Task: estimate the DFT-r2SCAN result for Pd4AgAuSn2 (P4/nmm).
Answer: computed E_gap 0.00 eV

Task: estimate the MACE-MPA-0 (machine-learned potential) result for orthorhombic BaPbZr2O6 (Amm2).
Answer: formation energy -2.98 eV per atom

Q: What does DFT-r2SCAN give for tetragonal NaBaCdSb (P4/nmm) (remark: without LO-TO splitting)?
A: The highest-frequency Γ mode without LO–TO splitting is 134 1/cm.

Q: What does GAM give for tetragonal AgHgCdSiS4 (I-4)?
A: The electronic density of states near the Fermi level (within about 0.2 eV) is 0.598 states/eV per atom.

Q: What does SCAN give for tetragonal Li8In (I4/mmm) (remark: doubtful: the k-mesh, or the interpolation on it, may be too coarse)?
A: The electronic density of states near the Fermi level (within about 0.2 eV) is 0.381 states/eV per atom.

Task: estimate the SevenNet-l3i5 (machine-learned potential) result for rhombohedral Ge5Si2 (R3m).
Answer: volume per atom 22.7 Å³ per atom

Q: What does MACE-MPA-0 (machine-learned potential) give for BaMgAuSi2 (I-4m2) (remark: without LO-TO splitting)?
A: The highest-frequency Γ mode without LO–TO splitting is 338 1/cm.

Task: estimate the DFT-r2SCAN result for rhombohedral ScIn3S6 (R32) (ordered R32 structure with 50% unlike-atom pairs).
Answer: volume per atom 22.1 Å³ per atom

Task: estimate the DFT-HSE06 result for rhombohedral W4Cr9 (R-3m) (biaxial ε_∥ = -1.6%, (0001) plane).
Answer: computed E_gap 0.00 eV

Task: estimate the DFT-r2SCAN result for trigonal La3YLu2O9 (P3m1) (biaxial ε_∥ = -1%, (10-10) plane).
Answer: computed lowest direct bandgap 4.225 eV

Task: estimate the DFT-PBEsol result for orthorhombic ordered Ga0.6Al0.4P0.8Sb0.2 (Imm2) (biaxial ε_∥ = +3%, (001) plane).
Answer: hole conductivity effective mass (directional harmonic mean) 0.235 m₀, E_strain 13.60 meV per atom and average of the two in-plane principal stresses (tension taken as positive) 3.282 GPa

Q: What does TM give for cubic ordered PuAs0.75P0.25 (Pm-3m)?
A: The formation energy is -1.24 eV per atom.

Q: What does rev-vdW-DF2 give for triclinic C34H42N6NiS4 (P-1) (under 1.5 GPa pressure) (remark: doubtful: the cell isn't fully relaxed)?
A: The computed lowest direct bandgap is 0.501 eV.

Task: estimate the DFT-r2SCAN result for orthorhombic ZrCoNi (Cmcm).
Answer: formation energy -0.26 eV per atom

Q: What does DFT (LDA) give for monoclinic AuInGeSe2S2 (C2) (ε_[100] = +0.8%, uniaxial) (remark: doubtful)?
A: The hole conductivity effective mass (directional harmonic mean) is 1.255 m₀.

Task: estimate the DFT-r2SCAN result for LaFeNb2O7Br (P4/mmm).
Answer: volume per atom 15.0 Å³ per atom

Q: What does WC give for cubic CoPSe (P2_13)?
A: The computed E_gap is 0.86 eV.

Task: estimate the PBE0-1/3+SOC result for trigonal ordered Cd0.5Hg0.5S0.25Te0.75 (P3m1).
Answer: computed E_gap 1.06 eV

Q: What does rev-vdW-DF2 give for monoclinic TiS2Br2 (C2/m)?
A: The formation energy is -1.20 eV per atom.

Task: estimate the r2SCAN+D3(BJ) result for hexagonal ordered GaTe0.5Se0.5 (P-6m2).
Answer: volume per atom 27.4 Å³ per atom

Q: What does B3LYP give for orthorhombic Ba3ZrTi2O9 (Cmmm) (under 6 GPa pressure)?
A: The computed E_gap is 3.99 eV.

Q: What does DFT-PBEsol give for Al2GeSe (I-42d)?
A: The stiffness matrix element C13 is 45.66 GPa, the stiffness matrix element C33 is 91.41 GPa, the stiffness matrix element C44 is 38.90 GPa, the Poisson's ratio (Voigt–Reuss–Hill average) is 0.284, the longitudinal wave velocity of the polycrystalline aggregate is 5.303 km s⁻¹ and the polycrystalline transverse sound velocity is 2.912 km s⁻¹.

Task: estimate the PET-OMat-S (machine-learned potential) result for trigonal ordered Hf0.5Ti0.5SiC2 (P3m1).
Answer: VRH shear modulus G 67.52 GPa, Young's modulus (Voigt–Reuss–Hill average) 178.8 GPa, stiffness matrix element C11 300.9 GPa, stiffness matrix element C12 101.9 GPa, stiffness matrix element C13 99.39 GPa and stiffness matrix element C33 322.3 GPa

Task: estimate the EAM (force field) result for Au4Cu (I4/mmm).
Answer: VRH shear modulus G 31.95 GPa, Young's modulus (Voigt–Reuss–Hill average) 89.66 GPa, Poisson's ratio (Voigt–Reuss–Hill average) 0.403, longitudinal wave velocity of the polycrystalline aggregate 3.333 km s⁻¹, polycrystalline transverse sound velocity 1.343 km s⁻¹ and θ_D from the mean sound velocity 179.9 K